First-principles data

## CaCrMoO₆ in Cm
r²SCAN+SOC results
net spin moment: 0.22 Bohr magnetons per atom

## rhombohedral Ni$_6$CoCu$_2$In$_6$ in R$\bar{3}$
SOGGA11 results
net spin moment: 0.15 Bohr magnetons per atom

## monoclinic V$_2$MnBr$_6$ in C2/m, sheet, 1-layer slab
SOGGA results
remark: not the ground state
net spin moment: 1.22 Bohr magnetons per atom

## trigonal Na$_2$ReI$_6$ in P$\bar{3}$1m
BEEF-vdW results
remark: not the ground state
net spin moment: 0.33 Bohr magnetons per atom

## rhombohedral Mn$_3$Sb$_2$ in R$\bar{3}$m, (10$\bar{1}$1)-oriented surface, 17.9 Å slab
GGA-PBEsol results
remark: doubtful
net spin moment: 0.73 Bohr magnetons per atom

## RuIrCo3 in Imm2, (010) surface, 5.3 Å film
GGA-PBEsol results
net spin moment: 0.83 Bohr magnetons per atom

## MnAu4Ag in P4/mmm, (101) surface, 6.3 Å film
vdW-DF-C09 results
remark: not the ground state
net spin moment: 0.73 Bohr magnetons per atom

## tetragonal Zr$_2$FePd in P4/mmm, (110)-oriented surface, 6.8 Å slab
GGA-PBEsol results
net spin moment: 0.02 Bohr magnetons per atom

## zircon-type TmCrO$_4$
HSE results
remark: doubtful: the run may have ended in a false, metastable or unconverged electronic or spin state
net spin moment: 0.17 Bohr magnetons per atom

## tetragonal LaTa$_2$Fe$_3$ in P4/mmm, (110)-oriented surface, 8.6 Å slab
HSE results
net spin moment: 0.80 Bohr magnetons per atom

## Fe3AlGe, (10-11) film, about 8 Å thick (on the ordered crystal's own axes), with In for the outermost Al
r²SCAN results
net spin moment: 1.39 Bohr magnetons per atom

## Sn2NiF6 in P-3, sheet, 1 layer
HSE results
net spin moment: 0.22 Bohr magnetons per atom

## trigonal BaOsFeO$_6$ in P312, (11$\bar{2}$0)-oriented surface, 7.6 Å slab
vdW-DF-C09 results
net spin moment: 0.51 Bohr magnetons per atom

## tetragonal Np$_2$SO in P4/mmm
LDA+U results
net spin moment: 2.17 Bohr magnetons per atom

## tetragonal Mg$_2$MnCoNi$_4$N$_2$ in I4/mmm
GGA-PBEsol results
remark: not the ground state
net spin moment: 0.38 Bohr magnetons per atom

## tetragonal Ta$_4$Cr in I4/m, (100)-oriented surface, 3.6 Å slab
rev-vdW-DF2+SOC results
net spin moment: 0.68 Bohr magnetons per atom